gas-phase reaction SiH3(NsBu2) → SiH2(NsBu2) + H by PBE0-D3(BJ) => bond dissociation enthalpy at 298 K 350.1 kJ/mol, reaction entropy at 298 K and 1 bar 114 J/(mol K)
abstraction reaction BCl3 + CH3 → BCl2 + CH3Cl in the gas phase by CCSD(T)//ωB97X-D3(BJ) => ΔH_r(T = 298 K) 146.4 kJ/mol
4H-SiC (P63mc), Zr on Si's site, 4H polytype, quasi-cubic (k) Si site, neutral, averaged over directions by r2SCAN + T-matrix and Boltzmann transport (remark: this method missed its lab check) => κ_lat(300 K) at a defect concentration of 1×10¹⁷ cm⁻³ 424 W/m-K, phonon thermal conductivity at 300 K and a defect density of 1 × 10¹⁸ cm⁻³ 394 W/m-K, κ_L at 300 K with 1 × 10¹⁹ defects/cm³ 306 W/m-K, κ_ph (T = 300 K, N_def = 1 × 10²⁰ cm⁻³) 167 W/m-K
amorphous Si3N4 with 4.3 NH2 and 4.3 NH per nm², reaction [C3H6Cl2Si]H* + RuO4 → [C3H6Cl2Si]ORuO2(OH)* at a full inhibitor layer of trichloro(propyl)silane (bound by Si(nPr)Cl3 + H* → SiC3H7Cl2* + HCl; 2.6 per nm²), less one molecule per cell,, 1.16 nm² cell by rev-vdW-DF2//r2SCAN+rVV10 (remark: not checked against measurements; its edge-sharing tetrahedra may be unusually reactive; one patch of a glass that a learned potential made; the slab has a lower form) => reaction energy from the separated reactants to the adsorbed products -0.75 eV
Cu (Fm-3m), Nb on Cu's site next to a vacancy of Cu, in the lowest form on its migration path by PBEsol (remark: a rival form or path lies close; this method missed its lab check) => lowest principal elastic dipole moment (positive sign: defect expands the lattice) -0.2 eV, second-largest principal component of the elastic dipole tensor (positive if the defect expands the lattice) 3.4 eV, elastic dipole tensor, max. principal value (> 0 for expansion) 4.7 eV
free-standing ZrO2 slab (parent phase: polar orthorhombic Pca21, orientation: (001), cation layers: 6), polar axis along c, clean surfaces, labeled by the as-cut polarization by r2SCAN+rVV10 (remark: not checked against measurements; the film left that phase as it relaxed, and what it became depends on the search) => interlayer spacing between cation layers 1 and 2 (numbered from the positively polarized surface) 2.738 Å, interlayer spacing between cation layers 2 and 3 (numbered from the positively polarized surface) 2.619 Å, interlayer spacing between cation layers 3 and 4 (numbered from the positively polarized surface) 2.647 Å, interlayer spacing between cation layers 4 and 5 (numbered from the positively polarized surface) 2.597 Å, interlayer spacing between cation layers 5 and 6 (numbered from the positively polarized surface) 2.740 Å
Mo (110), bare, reaction SiH3(NiPr2) → SiH2(NiPr2)* + H* (SiH3(NiPr2) = (diisopropylamino)silane) at a full inhibitor layer of butanethiol (bound by BuSH → C4H9S* + ½ H2; 5.9 per nm²), surface cell area 1.54 nm² by rev-vdW-DF2//r2SCAN+rVV10 (remark: not checked against measurements; the inhibitors move aside, over an unknown barrier; the top may be a constrained point on the way into the layer) => E_TS − E(separated reactants) 3.31 eV
zinc-blende indium monophosphide (F-43m, No. 216), B_P defect by DD-RSH-CAM => no-phonon line energy for electron trapping by the defect in charge state -1 0.79 eV, Franck–Condon shift for electron capture at charge -1 0.20 eV, avg. phonon energy (e⁻ capture at q = -1) 35 meV, lower-bound Huang-Rhys factor for capture of an electron by the defect with charge -1 5.8, classical NMP barrier (e⁻ capture, initial charge state -1) 0.42 eV, luminescence band maximum for radiative capture of an electron by the defect with charge -1 0.58 eV
the gas-phase dissociation SnMe(NH2)3 → Sn(NH2)3 + CH3 by ωB97M-V//ωB97X-D3(BJ) (remark: not checked against measurements) => BDE at 0 K 2.82 eV
nitrogen substituting for oxygen in amorphous indium gallium zinc oxide (In:Ga:Zn = 4:1:1), in place of an O atom that was bonded to four In atoms at 2.05, 2.18, 2.26 and 2.46 Å by HSE06 (remark: a learned potential made the glass; not checked against measurements, and a related check on crystals missed; one site in one model) => reaction energy E_r for occupying the vacant O site from ½N2 (charge state going from 0 to -1, electron chemical potential at the CBM, negative if downhill) 1.19 eV, reaction energy E_r for occupying the vacant O site from ½N2 (charge state going from +2 to -1, electron chemical potential at the CBM, negative if downhill) 2.20 eV
non-crystalline InGaZnO4, Zn atom (bonded to 4 O; to 5 O without the defect; 2.48 Å from the defect) at an O vacancy (charge 0; the missing O was bonded to 1 In and 3 Zn; nearest metals Zn at 1.7 Å, Zn at 1.9 Å, In at 2.0 Å, Zn at 2.5 Å and Ga at 3.5 Å) by r2SCAN (remark: such values missed their lab check; a learned potential made the glass; it may ionize in a larger cell) => ⁶⁷Zn quadrupolar coupling constant C_Q 29.0 MHz, η (EFG) 0.81
gas-phase dissociative ionization e⁻ + Hf(OMe)4(AsH3) → Hf(OMe)4 + AsH3⁺ + 2 e⁻ by B2GP-PLYP-D3(BJ)//ωB97X-D3(BJ) (remark: not checked against measurements) => thermochemical reaction threshold ΔE(0 K) 9.81 eV
HfF4 on mono-H-terminated Si(100)-(2×1), both dimer atoms carrying one H each, associative (non-dissociative) adsorption at 0.85 nm⁻² by r2SCAN+rVV10 => closest bonding distance of adsorbate Hf to surface H 2.45 Å, largest change in Hf-F bond length on adsorption 0.024 Å
gas-phase dissociative ionization e⁻ + TiCpCl → TiCp⁺ + Cl + 2 e⁻ by ωB97M-V//ωB97X-D3(BJ) (remark: not checked against measurements) => thermochemical reaction threshold ΔE(0 K) 10.95 eV
amorphous SiO2 with 4.1×10¹⁴ OH/cm², reaction O-H* + Hf(MeCp)2Me(OMe) → O-Hf(MeCp)2Me* + MeOH (Hf(MeCp)2Me(OMe) = methoxo(methyl)bis(methylcyclopentadienyl)hafnium) at a full inhibitor layer of butylphosphonic acid (bound by BuPO3H2 + OH* → PC4H10O3* + H2O; 3.4 per nm²), less one molecule per cell,, surface cell area 1.45 nm² by HSE06-D3(BJ)//r2SCAN+rVV10 (remark: not checked against measurements; a spectator ligand has slipped on or left its metal; from a constrained structure, not a true saddle; one patch of a glass that a learned potential made; the slab has a lower form) => E_TS − E(separated reactants) 0.53 eV, activation barrier from the adsorbed state 1.52 eV, ΔE_TS, inhibited minus uninhibited surface, each at its best site 1.47 eV
amorphous HfO2 with 6.7×10¹⁴ OH/cm², butyl(dimethylamino)dimethylsilane adsorbed, surface cell area 1.19 nm² by transition-state theory on optB88-vdW//r2SCAN+rVV10 (remark: not checked against measurements; crowded by its periodic images; one patch of a glass that a learned potential made) => k_B T² d ln k_des/dT for molecular desorption at 250 °C 1.37 eV, log10 of the molecular desorption rate constant in s⁻¹ at 150 °C 4.1, log10 of the molecular desorption rate constant in s⁻¹ at 250 °C 7.2, log10 of the molecular desorption rate constant in s⁻¹ at 350 °C 9.3, log10 of the molecular desorption rate constant in s⁻¹ at 450 °C 10.8
amorphous SiBCN network in which 8% of the atoms are hydrogen (simulation cell Si28B24N54C8H10), reaction Si-C + NH3 → Si-NH2 + H-C of one molecule with one Si-C bond, one bond chosen as representative, 1.81 Å long, coordination 2 N + 2 C at the attacked Si and 2 B + 2 Si at the leaving C, angles to the bond at that C 81°, 104°, 132° by r2SCAN+rVV10 (remark: the glass is a bond-switching model; this glass's gap and easiest reactions may be those of defects; the attacked bond doesn't fully break) => calculated Γ-point band gap of the cell at the transition state 2.47 eV, calculated zone-centre energy gap of the cell at the product geometry 2.63 eV
gas-phase reaction Zr(iPr)Cl3 → ZrCl3 + iPr by a collision-limit estimate on ωB97M-V//PBE0-D3(BJ) (remark: not checked against measurements) => log10 of an upper bound on the high-pressure rate constant in s⁻¹ at 200 °C -9.5, log10 of an upper bound on the high-pressure rate constant in s⁻¹ at 300 °C -4.5, log10 of an upper bound on the high-pressure rate constant in s⁻¹ at 400 °C -1.1
CoS + S⁺ + 2e⁻ channel in the electron ionization of gas-phase CoS2 by CCSD(T)//ωB97X-D3(BJ) (remark: not checked against measurements; a ground state's spin is unsure) => thermochemical reaction threshold ΔE(0 K) 12.70 eV
gaseous FeI3, name: iron triiodide by r2SCAN-D4//ωB97X-D3(BJ) (remark: not checked against measurements) => VIE 8.89 eV, IP_ad (cation rearranges during geometry optimization) 9.55 eV, EA (adiabatic) 3.61 eV
amorphous In-Ga oxide (In:Ga = 1:5), O atom (bonded to 1 In and 2 Ga; to 3 Ga without the defect; 4.00 Å from the defect) at interstitial H (charge -1; as a hydroxyl; nearest metals Ga at 2.5 Å, Ga at 2.5 Å, Ga at 2.7 Å, Ga at 3.0 Å and Ga at 3.1 Å) by r2SCAN (remark: such values missed their lab check; a learned potential made the glass; metals trap two of the electrons, and in HSE06 such forms are almost never as stable as charge +1; includes a lasting rearrangement of the glass) => ¹⁷O quadrupole coupling C_Q (eQV_zz/h) -4.21 MHz, η (EFG) 0.38
LaPd (Cmcm, No. 63) by r2SCAN (remark: not checked against measurements) => total Fermi surface area, summed over both spins 25.0 Å⁻², ⟨v_F⟩ 5.84 ×10⁵ m/s, DOS at E_F 0.702 states/(eV atom)
hydroxyl-terminated α-Al2O3(0001), 15.3 bridging OH per nm², reaction O-H* + O-GaMe2* → (O)2GaMe* + CH4 (later ligand exchange; following O-H* + GaMe3 → O-GaMe2* + CH4; the grafted Ga is bonded to one O and one OH of the surface), 1.37 nm² supercell by rev-vdW-DF2//r2SCAN+rVV10 (remark: not checked against measurements) => reaction energy with products at infinite separation -0.45 eV, reaction energy, final state = products on the surface before desorption -0.61 eV, energy needed to release the adsorbed product into the gas phase 0.16 eV
gas-phase reaction Si2Cl6 + HF → Si(SiCl3)FCl2 + HCl by CCSD(T)//PBE0-D3(BJ) (remark: not checked against measurements; the barrier from the reactants' complex may be much higher) => Δ‡H (one step, 298 K, from separated reactants) 112.0 kJ/mol
fluorite CoSi2 Σ11 (113)[1-10] symmetric tilt boundary with Cu replacing Co, 2.13 at/nm² of solute by PBEsol + Landauer transport (remark: the same calculation in r2SCAN missed its lab check on pure metals' clean boundaries; the solute hardly binds there; the solute's site lies off the boundary plane; may not be converged) => segregation-induced change in GB specific resistance -0.22 fΩ m², area-normalized resistance 1.65 fΩ m², mean electron reflectance 57.2 %, specific Landauer conductance (per unit area) 0.3470 ×10¹⁵ S/m²
LuPd2Si2 (I4/mmm, No. 139), at the r2SCAN equilibrium geometry by LAK + Boltzmann transport with a constant mean free path (remark: the same calculation in r2SCAN missed its lab check) => normal Hall coefficient at 295 K (low field along a, negative for n-type conduction) 1.39 ×10⁻¹⁰ m³/C, 295 K low-field ordinary Hall coefficient (B along c, electrons negative, holes positive) -1.00 ×10⁻¹⁰ m³/C, orientationally averaged weak-field ordinary Hall coefficient at 295 K 0.593 ×10⁻¹⁰ m³/C
gaseous ZrHF3, name: trifluorohydridozirconium by ωB97X-D3(BJ) => Hirshfeld atomic charge of Zr 0.95 e, Hirshfeld atomic charge of H -0.17 e, net charge on each F atom from Hirshfeld population analysis -0.26 e
hydrogen-covered AlN(000-1), reaction Ga(CH3)3(g) + H* → Ga(CH3)2* + CH4(g) (exchange with a surface group; the molecule's C atom bonds to the surface group's H atom, and the rest of the molecule stays on the surface) at a surface N atom, 75% H coverage of the top-layer atoms, lateral cell area 1.00 nm² by r2SCAN+rVV10 => d(C–H) at the TS (bond formed) 1.30 Å, TS bond length of the Ga–C bond that is cleaved 2.37 Å, TS bond length of the N–H bond that is cleaved 1.49 Å, lower bound on the size of the imaginary frequency along the reaction coordinate at the TS 1098 1/cm
gaseous NiCp(OH), name: (cyclopentadienyl)(hydroxo)nickel by binary-encounter-Bethe (BEB) theory on Hartree-Fock orbitals with an ωB97M-V threshold (remark: not checked against measurements; its ionization threshold is unsure; Hartree-Fock's electronic state may differ from DFT's) => peak value of the total electron ionisation cross-section Q_ion 14.4 Å², electron energy E_max at peak ionization cross section 85 eV
an isolated pair of neutral K and Ti atoms, lowest electronic state found, positive if the Ti end is positive by scalar-relativistic r2SCAN => dipole moment at R = 1.8 Å -2.93 D, dipole moment at R = 2 Å -3.93 D, dipole moment at R = 2.2 Å -4.51 D, dipole moment at R = 2.4 Å -4.87 D, dipole moment at R = 2.6 Å -5.12 D, dipole moment at R = 2.8 Å -5.25 D
isolated Xe⁰–La⁰ atom pair, lowest state identified, spin-unrestricted SCF by scalar-relativistic r2SCAN => number of unpaired electrons (n_α − n_β) at r = 0.9 Å 3, number of unpaired electrons (n_α − n_β) at r = 1 Å 1, number of unpaired electrons (n_α − n_β) at r = 1.1 Å 1, number of unpaired electrons (n_α − n_β) at r = 1.2 Å 1, number of unpaired electrons (n_α − n_β) at r = 1.4 Å 5, number of unpaired electrons (n_α − n_β) at r = 1.5 Å 5
layered hexagonal (held flat) AlN with In on 33.3% of the cation sites, clamped to the wurtzite phase's (0001) plane at -3% biaxial strain, one quasi-random Al32In16N48 cell by r2SCAN (remark: not checked against measurements) => ΔE relative to the wurtzite film 668.6 meV per formula unit